First-principles data

La₂Cu₃Ge (Pmm2, orthorhombic) by AM05 -> DOS near EF (about ±0.2 eV) 0.655 states/eV per atom
NbCuRhAl (P4mm, tetragonal) by HSE06 (remark: doubtful: it includes the strain energy of another functional's geometry) -> formation energy per atom -0.55 eV per atom